Sb2Te2S (space group Pnma) by vdW-DF3-opt2 → atomic volume 30.9 A^3/atom
Sn5Te4 (space group P-43m) by r²SCAN+rVV10 → magnetization M 0.00 μB/atom
YInN2 (space group Fd-3m) by DFT (r2SCAN) → calculated minimum direct band gap 2.04 eV
TlFeO2 (space group P21) by r²SCAN+rVV10 → atomic volume 17.0 A^3/atom
SrAg2S2 (space group I41/amd), (001) surface by DFT (r2SCAN) → surface energy 0.49 J m⁻²
BiSb (space group R-3m) by r²SCAN+D4 → ΔEf 0.03 eV/atom
CuInZrTe4 (space group Pc) by r²SCAN+rVV10 → atomic volume 29.9 A^3/atom
BaTiAs2 (space group P4/nmm) by DFT (r2SCAN) → atomic volume 27.9 A^3/atom
ErNi2ScO5 (space group Pmc21) by r²SCAN+U (remark: 4f moments left out) → magnetization M 0.00 μB/atom
Bi6IrO12 (space group R-3) by DFT (r2SCAN) → compression modulus 76 GPa
SrMnN2 (space group P21) by DFT (r2SCAN) → ΔEf -0.72 eV/atom
Cu2Au2TiO4 (space group P2/m) by r²SCAN+U → ΔEf -1.33 eV/atom
W2NiCu (space group Pbcm) by DFT (r2SCAN) → ρ_calc 15.03 g/cm3, energy relative to competing phases 66 meV atom⁻¹, cohesive energy 6.08 eV/atom, electronic density of states at the Fermi level N(EF) 0.54 per eV per atom
CuNb2F12 (space group P-1) by r²SCAN+U → calculated energy band gap 3.11 eV
Ta2V4InSn (space group P4/mmm), (211) slab by DFT (r2SCAN) → electron work function 3.88 eV
cristobalite-type BPO4 by r²SCAN0 → ΔEf -2.56 eV/atom
CsFeO2 (space group Pbca) by r²SCAN+U → atomic volume 18.5 A^3/atom
NiAu4S3 (space group P63/mmc) by r²SCAN+rVV10 → atomic volume 17.9 A^3/atom
TiW3Si2 (space group P6122) by DFT (r2SCAN) → magnetization M 0.00 μB/atom
Nb4V3Mn11 (space group P-3m1), (10-11) slab by DFT (PBEsol) → surface energy 3.27 J m⁻²
Ni3AlAs2 (space group Cmcm) by the learned potential PET-OMATPES, at its own relaxed structure and not DFT's → MLIP-relaxed volume 13.84 A^3/atom, E_f (MLIP energies, MLIP-relaxed geometries) -0.346 eV/atom, energy relative to competing phases from a machine-learning potential at its own optimized geometries 84 meV atom⁻¹
TlNiO3 (space group Pnma) by DFT (r2SCAN) → ρ_calc 9.74 g/cm3, cohesive energy 3.95 eV/atom, electronic density of states at the Fermi level N(EF) 0.12 per eV per atom
NdCrO3 (space group Pnma) by DFT (r2SCAN) (remark: 4f moments left out) → magnetization M 0.00 μB/atom
BaZnPtTe3 (space group Pmn21) by DFT (r2SCAN) → ρ_calc 7.20 g/cm3, energy relative to competing phases 139 meV atom⁻¹, cohesive energy 3.57 eV/atom
Fe2O2(TeO3) (space group P21/c) by r²SCAN+U → ΔEf -1.50 eV/atom
BaFe2P4 (space group I4/mmm) by DFT (r2SCAN) → atomic volume 17.8 A^3/atom
ScTiSi (space group I4/mmm) by DFT (r2SCAN) → ρ_calc 3.66 g/cm3, cohesive energy 5.18 eV/atom, electronic density of states at the Fermi level N(EF) 0.586 per eV per atom
Li7Mg7AlP8 (space group F-43m) by r²SCANh → ΔEf -0.90 eV/atom
NiC (space group P-3m1) by r²SCAN+rVV10 → ρ_calc 6.22 g/cm3, energy relative to competing phases 33 meV atom⁻¹, cohesive energy 6.28 eV/atom, electronic density of states at the Fermi level N(EF) 0.56 per eV per atom
Fe6In7GaO21 (space group P63/m) by r²SCAN+U → stabilisation energy of spiral magnetic order with respect to the lowest-energy collinear order 4.3 meV per magnetic atom, spin rotation per unit length along the spiral propagation direction 272 ° per nm, spin-spiral period length 2π/q 13 angstrom, spin-spiral turn angle between the closest neighbors that turn, measured from collinear alignment 89 degrees
NiAs-type RhBi by r²SCAN+rVV10 → compression modulus 135 GPa
MnBe2Sb (space group P3m1) by r²SCAN+rVV10 → atomic volume 14.8 A^3/atom